Calculated properties

formula	space group	theory	volume [Å³ per atom]
InNSZn	R3m	r²SCAN+rVV10	17.2